First-principles data

(0001) hexagonal Mn₃Sn surface in P6₃/mmc, No. 194, slab thickness = 8.6 Å by PBE => mean NN distance 2.562 Å, film thickness measured between the outermost atomic centers 7.067 Å, smallest interatomic separation 2.463 Å
(001) orthorhombic ZrTa₂C₃ surface in Immm, No. 71, slab thickness = 14.5 Å by PBE => work function 4.21 eV
orthorhombic HfSnO₄ in Cmmm, No. 65, F(O) center (next to 2 Hf and 1 Sn), 25% F-doped, +3% (001) epitaxial strain ({001} in tetragonal indexing) by PBEsol => unit-cell parameter a 6.977 Å, b-axis lattice constant 7.029 Å, lattice parameter c 3.363 Å, mean dopant–neighbour distance over the 3 closest atoms 2.241 Å, volume change per atom 6.816 %
cadmium germanium arsenide, (110)-oriented film, approximately 8 Å thick, indexed in the unit cell of the ordered structure by PBE+D3 => calculated band gap 0.61 eV
tetragonal Nb₃Sb in P4₂/mmc, No. 131, Ti(Nb) center (site 2 of 2), doped with 16.7% titanium and biaxially strained by -1.6% in the (001) plane by LDA (remark: doubtful) => DOS within ~0.4 eV of EF 0.797 states/eV per atom
HfZr2TiO8 in I-4, neutral Hf interstitial, 24-atom cell by HSEsol => calculated largest energy gap near the Fermi level 3.094 eV, calculated occupied-unoccupied gap 0.361 eV
rhombohedral MgZnHf₂O₆ in R3, No. 146 by PBEsol => calculated largest energy gap near the Fermi level 3.967 eV, calculated occupied-unoccupied gap 3.967 eV
L10 AgAu in P4/mmm, No. 123 by PBE => volumetric mass density 14.22 g/cm^3, average bond length from Ag to its 12 closest atoms 2.931 Å, average bond length from Au to its 12 closest atoms 2.931 Å